Simulation summary

According to PBEsol, In4P2AsSb (space group Pm) has a cell volume per atom of 28 Å3/atom.